crystal, system, functional, remark, binding energy (positive if bound) relative to a free Se atom (charge +2 before and after) [eV], binding energy (positive if bound) relative to a free Se atom (Fermi level at the CBM of amorphous InGaZnO4) [eV]
O vacancy with added Se near the amorphous SiO₂/amorphous InGaZnO₄ interface, "1.3 Å deep in a-InGaZnO₄, measured from interface 1", DFT-HSE06, one site in one model; a lower structure may be missing; includes a wider rearrangement of the stack; not checked against measurements, 1.49, 2.65